GGA-PBEsol gives half-Heusler PtDySb a net magnetic moment of 1.63 μB per atom.